Computed values

[DD-PBE0 on HSE06 geometries] 3C-silicon carbide [F-43m, cubic], carbon–silicon divacancy (Vac_{C}–Vac_{Si}), 3C polytype, charge 0, spin 1, about C3v symmetry, nucleus: C with 4 Si at 1.88 to 1.91 Å, 2.98 Å from the atom with the most spin, mean of 3 alike: isotropic ¹³C hyperfine coupling a = 5.24 MHz, axial ¹³C hyperfine coupling b (A∥ = a + 2b) = 1.43 MHz, net spin on the atom (in its Voronoi cell) = 0.025 electrons